Computed values

Crystal  System  Functional  Remark  ²⁹Si isotropic hyperfine coupling constant [MHz]  Silicon-29 dipolar hyperfine coupling constant (A∥ − A_iso)/2 [MHz]
4H-silicon carbide  P–P complex (P_C–P_Si), 4H polytype, charge +1, spin 1/2, on the hexagonal site of C and the quasi-cubic site of Si, about Cs symmetry, nucleus: Si with 4 C at 1.87 to 1.91 Å, 3.11 Å from the atom with the most spin, mean of 2 alike  r²SCAN on HSE06 geometries  this charge is never the stable one; rough, as it's sensitive to the k-mesh; the isotropic part lacks core polarization  -18.3  -1.37